Relaxed structures from a DFT study of W at the Σ13 (431)[-111] symmetric tilt grain boundary in fcc Cu

They can include metastable forms and reference structures, such as a clean host or a free molecule. Learned potentials proposed many of the starting structures, and made any amorphous part.

A slab (Cu203W), relaxed in r2SCAN with the first 30 atoms held:
204
Lattice="8.2576 5.2632 0 -2.0644 10.5264 0 0 0 36.46" pbc="T T F"
Cu -0.029 3.389 15.951
Cu 2.035 8.652 15.951
Cu 4.101 13.914 15.951
Cu 2.105 2.071 16.213
Cu 4.17 7.334 16.213
Cu 6.234 12.597 16.213
Cu 0.033 5.803 16.358
Cu 6.226 5.803 16.358
Cu 2.098 11.066 16.358
Cu -0.005 1.479 17.526
Cu 4.051 5.285 17.508
Cu 2.059 6.742 17.526
Cu -0.078 10.548 17.508
Cu 6.115 10.548 17.508
Cu 4.125 12.004 17.526
Cu 4.105 2.859 17.551
Cu 1.799 4.215 17.596
Cu -0.025 8.122 17.551
Cu 6.169 8.122 17.551
Cu 3.864 9.479 17.596
Cu 5.928 14.742 17.596
Cu 0.005 5.762 18.693
Cu 6.199 5.762 18.693
Cu 2.071 11.025 18.693
Cu 2.086 2.026 18.859
Cu 4.151 7.29 18.859
Cu 6.215 12.553 18.859
Cu -0.052 3.346 19.14
Cu 2.012 8.609 19.14
Cu 4.077 13.871 19.14
Cu 0.09 10.051 6.439
Cu 4.205 4.801 6.546
Cu 6.224 10.081 6.491
Cu 4.171 13.892 6.634
Cu -0.011 3.396 6.79
Cu 2.086 8.637 6.785
Cu 2.018 1.939 7.061
Cu 4.12 7.239 7.09
Cu 6.219 12.496 7.086
Cu 6.256 5.901 7.279
Cu 0.012 5.82 7.384
Cu 2.075 11.058 7.372
Cu 6.241 14.95 7.626
Cu 2.051 4.377 7.711
Cu 4.128 9.634 7.703
Cu 4.079 2.901 8.021
Cu -0.001 8.221 8.045
Cu 6.175 8.233 8.058
Cu 4.121 12.032 8.346
Cu -0.01 1.554 8.42
Cu 2.035 6.8 8.408
Cu 4.073 5.453 8.829
Cu 0.002 10.675 8.785
Cu 6.187 10.682 8.815
W 6.19 4.007 8.999
Cu 0.002 3.994 9.159
Cu 2.079 9.251 9.15
Cu 2.058 2.572 9.504
Cu 4.127 7.857 9.517
Cu 6.217 13.109 9.503
Cu 0.025 6.425 9.844
Cu 6.202 6.456 9.84
Cu 2.083 11.679 9.834
Cu 2.068 4.998 10.212
Cu 4.146 10.275 10.195
Cu 6.215 15.542 10.192
Cu 4.122 3.576 10.521
Cu 0.016 8.852 10.519
Cu 6.197 8.862 10.536
Cu 0.014 2.177 10.914
Cu 2.079 7.432 10.905
Cu 4.148 12.695 10.884
Cu 0.031 11.289 11.243
Cu 4.149 6.029 11.259
Cu 6.22 11.294 11.255
Cu 0.016 4.597 11.593
Cu 6.209 4.595 11.575
Cu 2.087 9.859 11.585
Cu 2.062 3.181 11.974
Cu 4.135 8.45 11.973
Cu 6.199 13.72 11.967
Cu 0.028 7.034 12.295
Cu 6.224 7.033 12.3
Cu 2.099 12.296 12.292
Cu 0.04 0.359 12.666
Cu 2.099 5.615 12.668
Cu 4.165 10.878 12.664
Cu 4.134 4.177 12.949
Cu 0.01 9.443 12.946
Cu 6.202 9.444 12.955
Cu 0.011 2.783 13.406
Cu 2.081 8.042 13.396
Cu 4.147 13.307 13.393
Cu 2.107 1.385 13.711
Cu 4.171 6.649 13.713
Cu 6.231 11.914 13.711
Cu 0.044 5.202 14.009
Cu 6.237 5.197 14.01
Cu 2.11 10.462 14.004
Cu 2.05 3.8 14.469
Cu 4.115 9.065 14.473
Cu 6.182 14.328 14.462
Cu 0.028 7.643 14.771
Cu 6.219 7.642 14.776
Cu 2.094 12.904 14.77
Cu 0.075 0.945 15.129
Cu 2.139 6.211 15.132
Cu 4.202 11.477 15.129
Cu 4.162 4.748 15.29
Cu 0.035 10.013 15.291
Cu 6.226 10.015 15.294
Cu 4.115 4.696 19.724
Cu -0.015 9.959 19.724
Cu 6.179 9.96 19.725
Cu 0.039 0.893 19.913
Cu 2.104 6.156 19.914
Cu 4.168 11.418 19.914
Cu 0.002 7.593 20.292
Cu 6.195 7.593 20.29
Cu 2.065 12.856 20.291
Cu 2.02 3.753 20.601
Cu 4.084 9.015 20.603
Cu 6.148 14.279 20.6
Cu 0.003 5.146 21.045
Cu 6.195 5.145 21.046
Cu 2.066 10.409 21.045
Cu 2.07 1.327 21.339
Cu 4.135 6.59 21.34
Cu 6.199 11.854 21.339
Cu -0.012 2.723 21.667
Cu 2.053 7.986 21.667
Cu 4.116 13.249 21.668
Cu 4.108 4.129 22.089
Cu -0.021 9.392 22.088
Cu 6.172 9.392 22.088
Cu 0.001 0.3 22.384
Cu 2.067 5.564 22.385
Cu 4.13 10.827 22.386
Cu -0.005 6.976 22.758
Cu 6.188 6.977 22.757
Cu 2.059 12.24 22.758
Cu 2.044 3.132 23.09
Cu 4.109 8.395 23.091
Cu 6.173 13.659 23.089
Cu -0.012 4.542 23.463
Cu 6.18 4.542 23.465
Cu 2.052 9.805 23.464
Cu 4.119 5.969 23.802
Cu -0.011 11.232 23.8
Cu 6.183 11.232 23.8
Cu -0.012 2.121 24.142
Cu 2.052 7.384 24.142
Cu 4.116 12.647 24.143
Cu 4.11 3.534 24.514
Cu -0.019 8.797 24.514
Cu 6.175 8.797 24.514
Cu 2.05 4.955 24.848
Cu 4.114 10.219 24.849
Cu 6.178 15.482 24.848
Cu -0.014 6.37 25.208
Cu 6.179 6.37 25.207
Cu 2.05 11.633 25.207
Cu 2.044 2.521 25.556
Cu 4.109 7.785 25.557
Cu 6.173 13.048 25.556
Cu -0.021 3.938 25.914
Cu 6.172 3.938 25.915
Cu 2.043 9.201 25.914
Cu 4.107 5.361 26.258
Cu -0.022 10.624 26.257
Cu 6.171 10.625 26.256
Cu -0.015 1.517 26.605
Cu 2.049 6.78 26.604
Cu 4.114 12.044 26.605
Cu 4.102 2.932 26.951
Cu -0.027 8.195 26.952
Cu 6.167 8.195 26.951
Cu 2.041 4.342 27.29
Cu 4.105 9.605 27.29
Cu 6.169 14.868 27.289
Cu -0.04 5.765 27.641
Cu 6.153 5.765 27.641
Cu 2.024 11.028 27.64
Cu 2.027 1.889 28.056
Cu 4.092 7.152 28.057
Cu 6.156 12.416 28.056
Cu -0.038 3.301 28.391
Cu 2.026 8.564 28.392
Cu 4.091 13.828 28.392
Cu 4.099 4.745 28.735
Cu -0.03 10.008 28.735
Cu 6.163 10.008 28.734
Cu -0.022 0.909 29.057
Cu 2.042 6.172 29.056
Cu 4.107 11.436 29.057
Cu -0.03 7.588 29.364
Cu 6.164 7.588 29.363
Cu 2.034 12.851 29.363
Cu 2.042 3.755 29.655
Cu 4.106 9.018 29.655
Cu 6.17 14.282 29.655
Cu 0.005 5.16 29.957
Cu 6.199 5.16 29.958
Cu 2.069 10.423 29.957

A slab (Cu203W), relaxed in r2SCAN with the first 30 atoms held:
204
Lattice="8.2576 5.2632 0 -2.0644 10.5264 0 0 0 36.46" pbc="T T F"
Cu -0.029 3.389 15.951
Cu 2.035 8.652 15.951
Cu 4.101 13.914 15.951
Cu 2.105 2.071 16.213
Cu 4.17 7.334 16.213
Cu 6.234 12.597 16.213
Cu 0.033 5.803 16.358
Cu 6.226 5.803 16.358
Cu 2.098 11.066 16.358
Cu -0.005 1.479 17.526
Cu 4.051 5.285 17.508
Cu 2.059 6.742 17.526
Cu -0.078 10.548 17.508
Cu 6.115 10.548 17.508
Cu 4.125 12.004 17.526
Cu 4.105 2.859 17.551
Cu 1.799 4.215 17.596
Cu -0.025 8.122 17.551
Cu 6.169 8.122 17.551
Cu 3.864 9.479 17.596
Cu 5.928 14.742 17.596
Cu 0.005 5.762 18.693
Cu 6.199 5.762 18.693
Cu 2.071 11.025 18.693
Cu 2.086 2.026 18.859
Cu 4.151 7.29 18.859
Cu 6.215 12.553 18.859
Cu -0.052 3.346 19.14
Cu 2.012 8.609 19.14
Cu 4.077 13.871 19.14
Cu 4.17 4.811 6.5
Cu 0.041 10.075 6.501
Cu 6.234 10.074 6.501
Cu 0.015 3.401 6.796
Cu 2.079 8.665 6.798
Cu 4.143 13.927 6.797
Cu 2.07 1.975 7.096
Cu 4.134 7.237 7.096
Cu 6.198 12.501 7.097
Cu 0.016 5.821 7.394
Cu 6.209 5.821 7.393
Cu 2.08 11.085 7.394
Cu 2.071 4.393 7.724
Cu 4.135 9.656 7.725
Cu 6.199 14.919 7.724
Cu 4.126 2.948 8.061
Cu -0.003 8.212 8.062
Cu 6.191 8.211 8.06
Cu 0 1.537 8.404
Cu 2.064 6.801 8.405
Cu 4.128 12.064 8.405
Cu 4.125 5.416 8.816
Cu -0.003 10.68 8.817
Cu 6.19 10.679 8.817
Cu 0.013 3.988 9.157
Cu 6.206 3.988 9.158
Cu 2.077 9.251 9.158
Cu 2.073 2.583 9.515
Cu 4.138 7.846 9.514
Cu 6.202 13.109 9.515
Cu 0.023 6.425 9.844
Cu 6.217 6.425 9.843
Cu 2.088 11.689 9.845
Cu 2.081 5.009 10.209
Cu 4.146 10.272 10.209
Cu 6.21 15.536 10.208
Cu 4.14 3.582 10.531
Cu 0.012 8.846 10.531
Cu 6.205 8.845 10.53
Cu 0.019 2.169 10.907
Cu 2.083 7.433 10.908
Cu 4.148 12.697 10.909
Cu 4.155 6.024 11.251
Cu 0.026 11.287 11.252
Cu 6.219 11.287 11.251
Cu 0.022 4.594 11.588
Cu 6.215 4.595 11.589
Cu 2.086 9.857 11.588
Cu 2.074 3.185 11.974
Cu 4.139 8.448 11.971
Cu 6.203 13.711 11.972
Cu 0.031 7.028 12.297
Cu 6.224 7.028 12.297
Cu 2.095 12.291 12.298
Cu 0.04 0.353 12.669
Cu 2.104 5.617 12.67
Cu 4.168 10.88 12.67
Cu 4.141 4.178 12.953
Cu 0.012 9.441 12.953
Cu 6.205 9.441 12.953
Cu 0.019 2.778 13.396
Cu 2.083 8.041 13.398
Cu 4.147 13.305 13.398
Cu 2.107 1.383 13.717
Cu 4.172 6.647 13.715
Cu 6.236 11.909 13.715
Cu 0.047 5.195 14.008
Cu 6.24 5.195 14.009
Cu 2.11 10.458 14.009
Cu 2.052 3.801 14.47
Cu 4.116 9.063 14.466
Cu 6.181 14.325 14.466
Cu 0.03 7.64 14.77
Cu 6.224 7.641 14.771
Cu 2.095 12.904 14.772
Cu 0.074 0.946 15.131
Cu 2.14 6.209 15.133
Cu 4.203 11.472 15.133
Cu 4.163 4.748 15.293
Cu 0.031 10.01 15.294
Cu 6.226 10.01 15.293
Cu 4.116 4.695 19.723
Cu -0.012 9.96 19.723
Cu 6.178 9.96 19.724
Cu 0.039 0.895 19.915
Cu 2.105 6.158 19.915
Cu 4.169 11.42 19.917
Cu 0.001 7.592 20.294
Cu 6.196 7.594 20.291
Cu 2.065 12.855 20.291
Cu 2.021 3.756 20.595
Cu 4.086 9.016 20.6
Cu 6.153 14.281 20.597
Cu 0.002 5.14 21.043
Cu 6.197 5.146 21.042
Cu 2.07 10.407 21.043
Cu 2.071 1.328 21.336
Cu 4.139 6.59 21.338
Cu 6.201 11.854 21.338
Cu -0.009 2.724 21.672
Cu 2.057 7.984 21.667
Cu 4.122 13.251 21.662
Cu 4.11 4.13 22.086
Cu -0.016 9.393 22.085
Cu 6.175 9.392 22.09
Cu 0.007 0.3 22.382
Cu 2.065 5.561 22.384
Cu 4.132 10.826 22.388
Cu 0 6.968 22.755
Cu 6.194 6.975 22.757
Cu 2.065 12.239 22.752
Cu 2.048 3.13 23.084
Cu 4.116 8.396 23.091
Cu 6.177 13.656 23.088
Cu -0.007 4.539 23.474
Cu 6.185 4.544 23.459
Cu 2.055 9.801 23.467
Cu 4.12 5.971 23.797
Cu 0 11.233 23.794
Cu 6.19 11.229 23.8
Cu -0.007 2.121 24.149
Cu 2.058 7.38 24.144
Cu 4.12 12.648 24.138
Cu 4.115 3.537 24.504
Cu -0.016 8.784 24.506
Cu 6.185 8.794 24.521
Cu 2.055 4.951 24.845
Cu 6.191 15.486 24.837
Cu 4.121 10.218 24.85
Cu -0.008 6.361 25.213
Cu 6.179 6.372 25.204
Cu 2.061 11.636 25.196
Cu 2.05 2.518 25.57
Cu 4.116 7.787 25.559
Cu 6.178 13.047 25.553
Cu -0.018 3.933 25.938
Cu 6.186 3.953 25.895
Cu 2.051 9.196 25.911
Cu -0.009 10.608 26.249
Cu 4.108 5.372 26.251
Cu 6.177 10.622 26.261
Cu -0.016 1.511 26.62
Cu 2.046 6.788 26.603
Cu 4.129 12.053 26.597
Cu 4.13 2.947 26.944
Cu -0.029 8.182 26.954
Cu 6.177 8.189 26.966
Cu 2.037 4.368 27.303
Cu 4.125 9.603 27.289
Cu 6.162 14.869 27.28
Cu 2.08 11.018 27.621
Cu -0.048 5.756 27.657
Cu 6.136 5.769 27.652
W 2.076 1.895 28.143
Cu 4.07 7.177 28.06
Cu 6.155 12.414 28.057
Cu 2.004 8.585 28.404
Cu 4.097 13.842 28.366
Cu -0.058 3.3 28.466
Cu 4.079 4.785 28.728
Cu -0.084 9.962 28.747
Cu 6.136 10.014 28.752
Cu -0.063 0.894 29.109
Cu 2.015 6.207 29.066
Cu 4.101 11.461 29.066
Cu -0.056 7.565 29.386
Cu 6.123 7.58 29.384
Cu 2.088 12.952 29.473
Cu 4.059 9.053 29.662
Cu 6.127 14.258 29.664
Cu 2.043 3.809 29.767
Cu 1.98 10.531 29.929
Cu 6.149 5.133 29.991
Cu -0.015 5.18 29.991

A slab (Cu203W, net moment 0.7 μB), relaxed in r2SCAN with the first 30 atoms held:
204
Lattice="8.2576 5.2632 0 -2.0644 10.5264 0 0 0 36.46" pbc="T T F"
Cu -0.029 3.389 15.951
Cu 2.035 8.652 15.951
Cu 4.101 13.914 15.951
Cu 2.105 2.071 16.213
Cu 4.17 7.334 16.213
Cu 6.234 12.597 16.213
Cu 0.033 5.803 16.358
Cu 6.226 5.803 16.358
Cu 2.098 11.066 16.358
Cu -0.005 1.479 17.526
Cu 4.051 5.285 17.508
Cu 2.059 6.742 17.526
Cu -0.078 10.548 17.508
Cu 6.115 10.548 17.508
Cu 4.125 12.004 17.526
Cu 4.105 2.859 17.551
Cu 1.799 4.215 17.596
Cu -0.025 8.122 17.551
Cu 6.169 8.122 17.551
Cu 3.864 9.479 17.596
Cu 5.928 14.742 17.596
Cu 0.005 5.762 18.693
Cu 6.199 5.762 18.693
Cu 2.071 11.025 18.693
Cu 2.086 2.026 18.859
Cu 4.151 7.29 18.859
Cu 6.215 12.553 18.859
Cu -0.052 3.346 19.14
Cu 2.012 8.609 19.14
Cu 4.077 13.871 19.14
Cu 4.17 4.81 6.5
Cu 0.04 10.074 6.5
Cu 6.234 10.073 6.5
Cu 0.015 3.4 6.796
Cu 2.079 8.663 6.796
Cu 4.143 13.926 6.797
Cu 2.07 1.974 7.096
Cu 4.134 7.237 7.096
Cu 6.198 12.5 7.096
Cu 0.016 5.82 7.393
Cu 6.209 5.82 7.393
Cu 2.08 11.083 7.393
Cu 2.07 4.392 7.723
Cu 4.135 9.655 7.724
Cu 6.199 14.918 7.724
Cu 4.126 2.947 8.061
Cu -0.003 8.21 8.06
Cu 6.19 8.21 8.061
Cu 0 1.536 8.404
Cu 2.064 6.8 8.403
Cu 4.128 12.062 8.404
Cu 4.125 5.415 8.816
Cu -0.004 10.679 8.816
Cu 6.19 10.678 8.817
Cu 0.013 3.987 9.158
Cu 6.206 3.987 9.158
Cu 2.077 9.25 9.157
Cu 2.073 2.582 9.514
Cu 4.138 7.845 9.514
Cu 6.202 13.108 9.514
Cu 0.024 6.424 9.843
Cu 6.217 6.424 9.843
Cu 2.088 11.688 9.843
Cu 2.081 5.008 10.207
Cu 4.146 10.271 10.208
Cu 6.21 15.535 10.208
Cu 4.14 3.581 10.531
Cu 0.012 8.844 10.53
Cu 6.205 8.844 10.531
Cu 0.019 2.169 10.908
Cu 2.083 7.432 10.907
Cu 4.148 12.695 10.908
Cu 4.155 6.023 11.251
Cu 0.026 11.286 11.25
Cu 6.219 11.286 11.251
Cu 0.022 4.594 11.589
Cu 6.215 4.593 11.588
Cu 2.086 9.857 11.588
Cu 2.074 3.184 11.972
Cu 4.139 8.446 11.972
Cu 6.203 13.71 11.97
Cu 0.031 7.027 12.297
Cu 6.224 7.027 12.297
Cu 2.095 12.29 12.297
Cu 0.039 0.353 12.669
Cu 2.103 5.616 12.669
Cu 4.168 10.879 12.669
Cu 4.14 4.177 12.953
Cu 0.012 9.441 12.953
Cu 6.205 9.44 12.953
Cu 0.019 2.777 13.397
Cu 2.083 8.041 13.397
Cu 4.147 13.304 13.396
Cu 2.107 1.383 13.715
Cu 4.172 6.645 13.717
Cu 6.236 11.909 13.715
Cu 0.046 5.194 14.009
Cu 6.239 5.194 14.01
Cu 2.111 10.457 14.009
Cu 2.051 3.8 14.467
Cu 4.117 9.062 14.465
Cu 6.181 14.325 14.465
Cu 0.03 7.64 14.77
Cu 6.224 7.64 14.77
Cu 2.095 12.903 14.77
Cu 0.074 0.945 15.132
Cu 2.139 6.209 15.132
Cu 4.204 11.472 15.131
Cu 4.161 4.745 15.293
Cu 0.032 10.01 15.293
Cu 6.226 10.009 15.293
Cu 4.117 4.697 19.724
Cu -0.015 9.956 19.722
Cu 6.182 9.958 19.726
Cu 0.04 0.893 19.915
Cu 2.105 6.155 19.916
Cu 4.171 11.418 19.915
Cu 0.002 7.591 20.291
Cu 6.195 7.591 20.292
Cu 2.068 12.854 20.29
Cu 2.022 3.754 20.6
Cu 4.088 9.015 20.603
Cu 6.152 14.279 20.603
Cu 0.006 5.146 21.047
Cu 6.199 5.145 21.046
Cu 2.067 10.407 21.043
Cu 2.072 1.325 21.336
Cu 4.135 6.587 21.34
Cu 6.203 11.851 21.341
Cu -0.009 2.724 21.667
Cu 2.056 7.984 21.665
Cu 4.121 13.251 21.662
Cu 4.109 4.123 22.085
Cu -0.018 9.39 22.087
Cu 6.178 9.391 22.091
Cu 0.005 0.3 22.386
Cu 2.068 5.561 22.391
Cu 4.133 10.827 22.383
Cu 0 6.976 22.761
Cu 6.192 6.974 22.76
Cu 2.063 12.238 22.755
Cu 2.049 3.13 23.091
Cu 4.114 8.389 23.088
Cu 6.177 13.655 23.09
Cu -0.007 4.542 23.47
Cu 6.183 4.537 23.464
Cu 2.055 9.798 23.462
Cu 4.125 5.957 23.798
Cu -0.007 11.23 23.797
Cu 6.191 11.228 23.808
Cu -0.007 2.122 24.145
Cu 2.057 7.377 24.145
Cu 4.121 12.646 24.135
Cu 4.119 3.529 24.518
Cu -0.017 8.794 24.516
Cu 6.181 8.793 24.519
Cu 4.125 10.213 24.831
Cu 6.178 15.48 24.842
Cu 2.059 4.949 24.855
Cu -0.007 6.367 25.217
Cu 6.186 6.363 25.21
Cu 2.048 11.63 25.194
Cu 4.116 7.769 25.547
Cu 2.052 2.519 25.559
Cu 6.181 13.047 25.559
Cu -0.014 3.938 25.921
Cu 2.05 9.195 25.902
Cu 4.116 14.463 25.925
Cu -0.028 10.626 26.247
Cu 4.118 5.353 26.264
Cu 6.176 10.626 26.274
Cu -0.012 1.517 26.608
Cu 2.064 6.778 26.612
Cu 4.106 12.038 26.589
Cu 4.107 2.931 26.967
Cu 0.002 8.207 26.951
Cu 6.176 8.199 26.951
Cu 2.051 4.341 27.3
Cu 4.1 9.574 27.282
Cu 6.177 14.876 27.289
Cu -0.024 5.769 27.648
Cu 6.163 5.779 27.646
Cu 2.016 11.004 27.632
Cu 2.037 1.885 28.056
Cu 4.106 7.149 28.06
Cu 6.198 12.431 28.058
Cu -0.016 3.294 28.392
Cu 2.038 8.559 28.417
Cu 4.1 13.852 28.418
Cu -0.032 10.012 28.732
Cu 4.105 4.749 28.755
Cu 6.192 9.979 28.782
W 4.099 11.397 29.05
Cu -0.013 0.908 29.065
Cu 2.056 6.172 29.073
Cu -0.008 7.595 29.378
Cu 6.181 7.581 29.376
Cu 2.014 12.854 29.4
Cu 2.029 3.765 29.666
Cu 6.173 14.267 29.662
Cu 4.112 8.967 29.753
Cu 0.004 5.168 29.971
Cu 6.206 5.177 29.972
Cu 2.046 10.386 30.05
